Calculated properties

formula, symmetry, theory, remark, result
Ca2 S1 Te1, R-3m, r2SCAN+rVV10, -, mean Bader charge (Ca) 1.49 e; mean Bader charge (Te) -1.44 e; mean Bader charge (S) -1.55 e
In1 Li1 Te3 Th1, Cmcm, r2SCAN+rVV10, -, formation energy -1.02 eV/atom
Mn1 Ni9 Sn2, P4/mmm, DFT-r2SCAN, -, formation energy -0.14 eV/atom
As1 Ba2 Li1 O1, P21/m, r2SCAN+rVV10, -, energy above hull 26 meV/atom; cohesive energy 4.24 eV/atom; density 5.01 g/cm³
ScCoC, P42/mmc, DFT-r2SCAN, -, elastic constant (C11) 388 GPa; elastic constant (C12) 77.2 GPa; elastic constant (C13) 63.5 GPa; elastic constant (C33) 228 GPa; elastic constant (C44) 53.0 GPa; elastic constant (C66) 43.5 GPa
As1 Ni2 Sb3, Pm, DFT-r2SCAN, -, interband ε2 (3 eV) 20; interband ε2 (5 eV) 6.9
Zr2SiAsS2, P-4m2, DFT-r2SCAN, -, interband ε2 (3 eV) 12; interband ε2 (5 eV) 13
CH6ClN2NaO2, Pmn21, r2SCAN + spin-orbit coupling, -, valence spin splitting 0.00 meV; conduction spin splitting 0.00 meV
Cd2 Cl8 Na1 Pb1, P2/m, r2SCAN+rVV10, -, net magnetic moment 0.07 μB/atom
Cr1 Ru1 V1, Amm2, DFT-r2SCAN, -, resistivity times mean free path along worst axis 26.8 ×10⁻¹⁶ Ω m²; spin polarisation of current -7 %
Cu3 Ga3 Mg1, R-3, DFT-r2SCAN, -, interband ε2 (0.5 eV) 48; interband ε2 (0.75 eV) 20; interband ε2 (1 eV) 13; interband ε2 (1.25 eV) 11; interband ε2 (1.5 eV) 9.8; interband ε2 (2 eV) 18
Br1 F6 Na1, R-3, DFT-r2SCAN, -, formation energy -1.50 eV/atom
La5Si2Bi, I4/mcm, DFT-r2SCAN, -, states at the Fermi level 0.67 per eV per atom
Ba1 Ga2 Ge2 O8, C2/c, DFT-r2SCAN, -, r2SCAN gap without the coupling 4.12 eV
Au5 Pd6 Ta1, Cmmm, DFT-r2SCAN, -, states at the Fermi level per eV per atom of its element (Ta 5d) 0.53; states at the Fermi level per eV per atom of its element (Pd 4d) 0.18; states at the Fermi level per eV per atom of its element (Au 5d) 0.096
In3 La3 Pd1 Pt2, P-62m, DFT-r2SCAN, "metallic, and in good metals electrons carry most of the heat", bulk over shear modulus 2.78; longitudinal sound speed 3.69 km/s; transverse sound speed 1.82 km/s; mean sound speed 2.04 km/s; Debye temperature 210 K; minimum lattice thermal conductivity 0.49 W/(m K)
Cu2 P4 Sr1, I4/mmm, DFT-r2SCAN, -, permittivity at 633 nm (ε1) 5.7; permittivity at 633 nm (ε2) 6.9
Mn1 Nb1 Sb1, F-43m, DFT-r2SCAN, -, calculated whole band gap of the insulating spin 1.19 eV
N3 S1 Y4, R-3m, DFT-r2SCAN, -, states at the Fermi level 0.17 per eV per atom
Ca6AuBi5, Cmmm, r2SCAN+rVV10, -, nearest neighbours (Ca–Au) 3.24 Å; nearest neighbours (Ca–Bi) 3.27 Å
Ca3 Ga1 Ni8, R3m, DFT-r2SCAN, -, "electrons per atom (filled shells, Ni 3d) 9.0; band centre from the Fermi level (filled shells, Ni 3d) -1.72 eV; electrons per atom (filled shells, Ga 4s) 1.5; band centre from the Fermi level (filled shells, Ga 4s) -6.50 eV; electrons per atom (filled shells, Ga 4p) 2.5; band centre from the Fermi level (filled shells, Ga 4p) -3.40 eV"
Ga3AsS3, Cm, r2SCAN shifted to the HSE06 gap, -, refractive index at long wavelengths 2.54; electronic permittivity 6.44; refractive index at 589 nm 2.73; birefringence at long wavelengths 0.017; birefringence at 589 nm 0.030; onset of direct absorption at 1 per μm 2.50 eV
La4Mg3Rh2, P2/m, DFT-r2SCAN, -, unscreened plasma energy of free electrons 2.64 eV; least unscreened plasma energy over polarisations 1.92 eV; lowest plasmon 11.30 eV; plasmonic quality −ε1/ε2 at 633 nm 0.26; sunlight absorbed by an opaque piece 41 %; daylight through a 10 nm film 30 %
C11H10Cu2I2N2S, P-1, r2SCAN+rVV10 shifted to the HSE06 gap, -, refractive index at long wavelengths 1.98; electronic permittivity 3.91; refractive index at 589 nm 2.08; birefringence at long wavelengths 0.307; birefringence at 589 nm 0.407; Abbe number 9.7